Calculated properties

With GW (G0W0@r2SCAN), we obtain for Ag2Au3Sc5O10 in C2/m (start: r²SCAN) a computed band gap of 3.5 eV. Calculations on the (310) surface of B2 RuAl in Pm-3m with r2SCAN meta-GGA yield a work function of 4.2 eV. Calculations on rhombohedral Ti$_{25}$Pd$_{27}$Sn$_{26}$ in R3 with r2SCAN meta-GGA yield a volume of 20 Å³ per atom. Calculations on TlNbO4 in P2/c with r2SCAN meta-GGA yield a computed least direct gap of 2.76 eV.